DFT results

r²SCAN molecular dynamics run on (2×1)-reconstructed Si0.5Ge0.5(100) surface with every dimer atom capped by a single H, recoil ejection of H from the surface, recoil of the topmost H atom (1 H-Ge bond to the surface) at 25° to the outward normal, random open azimuth, 1.22 nm² supercell at 0 K (remark: not checked against measurements) finished: residual outward E_k of escaped H (est., E_recoil = 3.461 eV) = 0.08 eV, residual outward E_k of escaped H (est., E_recoil = 3.726 eV) = 0.28 eV, residual outward E_k of escaped H (est., E_recoil = 5.228 eV) = 1.49 eV
r²SCAN molecular dynamics run on H-terminated Si(111) with an additional 10.4 H per nm², recoil ejection of H from the surface, hydrogen at the very top of the slab, attached through 1 H–Si bond, recoiling perpendicularly outward, 0 K, 1.15 nm² cell (remark: not checked against measurements) finished: residual outward E_k of escaped H (est., E_recoil = 3.809 eV) = 0.08 eV, residual outward E_k of escaped H (est., E_recoil = 5.421 eV) = 1.73 eV